Calculated properties

formula & space group & method & remark & formation energy [eV per atom] \\
\hline
Ta2NbMoP4 & P3m1 & LDA & - & -0.97 \\
InGaS$_2$ & No. 31 & r2SCAN+D4 & - & -0.75 \\
β-MoGe$_2$ & No. 139 & r²SCAN & - & -0.10 \\
ZnHfO$_3$ & No. 148 & r2SCAN+D3(BJ) & doubtful: it includes the strain energy of another functional's geometry & -2.84 \\
YTa$_2$Ge$_2$ & No. 139 & LDA & - & -0.58 \\
BaCaN12 & Pm & r²SCAN & doubtful: two programs disagree under PBEsol & -0.18 \\
HfAlC$_2$ & No. 123 & HSE06 & doubtful: it includes the strain energy of another functional's geometry & -0.07 \\
Re4S3Se5 & P3m1 & SCAN+rVV10 & - & -0.14 \\
Ir$_3$WO$_8$ & No. 71 & vdW-DF2 & doubtful: it includes the strain energy of another functional's geometry & -1.45 \\
Sr$_2$CaSbBr$_3$ & No. 123 & r²SCAN & - & -2.07 \\
Ta$_2$W$_3$N$_5$ & No. 187 & PET-OMat-S (machine-learned potential) & - & -0.59 \\
MgAl$_2$F$_8$ & No. 12 & PET-MAD-S 1.6+D3(BJ) (machine-learned potential) & - & -3.73 \\
TiMo$_2$Zr$_6$N$_3$ & No. 12 & r²SCAN & - & -0.85 \\
Ti$_3$Zn$_2$Si & No. 123 & r²SCAN & - & -0.34 \\
Li2ZrCl6 & R-3 & r2SCAN+D3(BJ) & - & -2.17 \\
Ag$_3$NbS$_2$TeSe & No. 8 & r²SCAN & - & -0.50 \\
SrNiZnGa & No. 160 & RPA@r2SCAN & - & -0.30 \\
CaZn3Se4 & P-43m & PBEsol & - & -0.86 \\
Zr$_4$PbGe & No. 74 & LDA & doubtful: it includes the strain energy of another functional's geometry & -0.47 \\
CuAlW2O8 & C2/c & PBEsol & - & -2.14 \\
PtRh$_2$Ga & No. 65 & r2SCAN+SOC & - & -0.37 \\
K2SnSTe2 & P3m1 & PET-MAD-S 1.6 (machine-learned potential) & - & -0.73 \\
ZrHfNbN$_3$ & No. 156 & PBEsol & - & -1.67 \\
SrCaZn$_2$Te$_2$O$_{10}$ & No. 5 & r²SCAN & - & -1.90 \\